Computed values

FrCs2K3Br6 (space group C2/m) by PET-MAD-S 1.6 (machine-learned potential) -> bulk modulus 12 GPa
Ba2SrCaSb2 (space group P-4m2) by PET-MAD-S 1.6 (machine-learned potential) -> bulk modulus 29 GPa
Hf3ScPd2Au6 (space group I4mm) by DFT-PBEsol -> bulk modulus 171 GPa
Cu2MgSiS2Te2 (space group Fmm2) by MACE-MPA-0 (machine-learned potential) -> bulk modulus 50 GPa
Sc3SiC (space group Pm-3m) by hybrid DFT (HSE06) -> bulk modulus 117 GPa
Ti3Rh2NiGaAl2 (space group Amm2) by DFT-PBEsol -> bulk modulus 170 GPa
Zr2VC (space group P-6m2) by SevenNet-0 (machine-learned potential) -> bulk modulus 109 GPa
KIF6 (space group R-3) by DFT-PBEsol -> bulk modulus 12 GPa
Ba4SeTe3 (space group Cmmm) by PET-MAD-S 1.6 (machine-learned potential) -> bulk modulus 32 GPa
TiAgZnAl (space group Pmmm) by hybrid DFT (HSE06) (remark: doubtful: it relaxed to a cell whose proportions differ from the given one's by over 8%) -> bulk modulus 109 GPa
ScPtPdIn (space group F-43m) by DFT (LDA) -> bulk modulus 162 GPa
BaSiF (space group R-3m) by SevenNet-l3i5 (machine-learned potential) -> bulk modulus 41 GPa
PNO2H6 (space group C2/m) by rVV10 -> bulk modulus 21 GPa
CsKOsO4 (space group I-4) by HISS+SOC -> bulk modulus 16 GPa
InGaAl2Sb4 (space group Cm) by DFT-PBEsol -> bulk modulus 50 GPa
BaMg2Ag2 (space group I4/mmm) by DFT-PBEsol -> bulk modulus 41 GPa